Computed values

| Crystal | Symmetry | Case | Functional | Remark | Result |
|---|---|---|---|---|---|
| AuInNi | F-43m | - | PBEsol | - | room-temperature resistivity 6.0 μΩ·cm |
| TiNi2P2 | P-3m1 | - | r2SCAN | - | room-temperature resistivity 21.6 μΩ·cm |
| Ba2Zn2SnAs | P-6m2 | - | MACE-MPA-0 (machine-learned potential) | - | bulk modulus K 36 GPa |
| VFeCoIn | F-43m | - | PBEsol | not the ground state | density of electronic states g(E) within roughly 0.2 eV on either side of the Fermi level 0.831 states/eV per atom; Fermi velocity averaged over the Fermi surface 1.547 10⁵ m/s; spin polarization P close to the Fermi level 73.96 %; Hill-averaged shear modulus GH 44.17 GPa; VRH Young's modulus 123.3 GPa; C11 227.3 GPa |
| F6GeSr | Fm-3m | +1.2% equibiaxial strain in (111) | r2SCAN | - | mean clamped-ion dielectric constant 1.790; long-wavelength refractive index n∞ averaged over polarisation directions 1.338; Δn (ne − no) -0.005 |
| Pt2ScZn | P4/mmm | - | PBEsol | - | C13 115.1 GPa; C33 336.7 GPa; C44 64.08 GPa; Drude plasma energy ħω_p averaged over directions 5.433 eV; Drude ħω_p (ab-plane component) 6.439 eV; unscreened plasma frequency along c 2.373 eV |
| DyO8V2Y | I-4m2 | - | PBEsol+SOC | - | magnetization M 0.41 μB/atom |
| Ca2O4Pd | Cmmm | - | B3LYP+SOC | - | cell volume per atom 14.6 A^3/atom |
| FeTa2V2W | P4mm | - | PET-OMat-S (machine-learned potential) | - | softest optical mode frequency at q = 0 (negative if unstable) 65.49 cm-1 |
| AgCs3Te | P63/m | - | WC | - | formation enthalpy -0.67 eV per atom |
| TiWCrC3 | P3m1 | - | PBEsol | - | C13 203.6 GPa; C33 479.2 GPa; C44 209.7 GPa; maximum local spin moment 1.506 μB; VRH Poisson's ratio 0.254; vL (polycrystal) 7.583 km/s |
| BaCuSn3 | I4mm | - | HSE06 | - | cell volume per atom 27.1 A^3/atom |
| Mg3CdO4 | P-6m2 | - | AM05 | - | C13 79.19 GPa; C33 235.8 GPa; C44 77.36 GPa; VRH Poisson's ratio 0.345; vL (polycrystal) 6.693 km/s; transverse acoustic velocity vT in polycrystalline form 3.256 km/s |
| La2OTe2 | Ibam | - | PBEsol | - | formation enthalpy -2.28 eV per atom |
| Cd3S2Te4Zn3 | Cm | - | PBEsol | - | cell volume per atom 27.7 A^3/atom |
| C6HfNbTa4 | P3m1 | - | optB86b-vdW | - | density of electronic states g(E) within roughly 0.4 eV on either side of the Fermi level 0.306 states/eV per atom |